- AuIrF6 (P-1): r2SCAN+rVV10 nearest-neighbour bond length d(Ir–F) 1.90 Å, nearest-neighbour bond length d(Au–F) 2.15 Å
- AgIn5Se8 (P-42m): r2SCAN+rVV10 nearest-neighbour bond length d(In–Se) 2.56 Å, nearest-neighbour bond length d(Ag–Se) 2.64 Å
- NaCdPO4 (Pnma): r²SCAN nearest-neighbour bond length d(P–O) 1.53 Å, nearest-neighbour bond length d(Cd–O) 2.23 Å, nearest-neighbour bond length d(Na–O) 2.33 Å
- Mn (I-43m): r²SCAN closest Mn–Mn contact distance 2.45 Å
- Na2TeO4 (Pbcn): r²SCAN nearest-neighbour bond length d(Te–O) 1.85 Å, nearest-neighbour bond length d(Na–O) 2.22 Å
- C8H4N4O2Pb (C2221): r2SCAN+rVV10 nearest-neighbour bond length d(C–H) 1.08 Å, nearest-neighbour bond length d(C–O) 1.26 Å, closest N–N contact distance 1.30 Å, nearest-neighbour bond length d(C–N) 1.33 Å, closest C–C contact distance 1.39 Å, nearest-neighbour bond length d(Pb–O) 2.46 Å
- BaCdAsF (P4/nmm): r²SCAN nearest-neighbour bond length d(Ba–F) 2.66 Å, nearest-neighbour bond length d(Cd–As) 2.78 Å
- NiCrO4 (Cmcm): r2SCAN+U nearest-neighbour bond length d(Cr–O) 1.61 Å, nearest-neighbour bond length d(Ni–O) 2.02 Å
- LiUO2(BO3) (P21/c): r²SCAN nearest-neighbour bond length d(B–O) 1.37 Å, nearest-neighbour bond length d(U–O) 1.80 Å, nearest-neighbour bond length d(Li–O) 1.96 Å
- Cd2Sn2SbAs3 (C2): r2SCAN+rVV10 nearest-neighbour bond length d(Sn–As) 2.62 Å, nearest-neighbour bond length d(Cd–As) 2.64 Å, nearest-neighbour bond length d(Sn–Sb) 2.79 Å
- IrPSe (Pca21): r²SCAN nearest-neighbour bond length d(P–Se) 2.33 Å, nearest-neighbour bond length d(Ir–P) 2.34 Å
- Sr2CuO2Cl2 (I4/mmm): r²SCAN nearest-neighbour bond length d(Cu–O) 1.98 Å, nearest-neighbour bond length d(Sr–O) 2.60 Å, nearest-neighbour bond length d(Cu–Cl) 2.88 Å
- USb2O6 (C2/m): r2SCAN+rVV10 nearest-neighbour bond length d(U–O) 1.82 Å, nearest-neighbour bond length d(Sb–O) 1.96 Å
- CuCd2GaTe4 (I-42m): r2SCAN+rVV10 nearest-neighbour bond length d(Cu–Te) 2.59 Å, nearest-neighbour bond length d(Ga–Te) 2.65 Å, nearest-neighbour bond length d(Cd–Te) 2.80 Å
- Y6SeO12 (R-3): r²SCAN nearest-neighbour bond length d(Se–O) 1.84 Å, nearest-neighbour bond length d(Y–O) 2.17 Å
- pyrochlore In2Ru2O7: r²SCAN nearest-neighbour bond length d(Ru–O) 1.97 Å, nearest-neighbour bond length d(In–O) 2.16 Å